{"formula": "single Ru adatom on monolayer MoSe₂", "xc": "r2SCAN+rVV10", "adatom–Se bond length (shortest) at the lowest-barrier diffusion transition state [Å]": 2.36, "height above the topmost atom of the clean surface at the saddle point of the lowest-barrier hop [Å]": 1.61, "net atomic charge from Bader analysis at the saddle of the easiest hop [e]": 0.28, "adatom spin moment magnitude (Hirshfeld) at the lowest-barrier hopping saddle point [Bohr magnetons]": 1.73}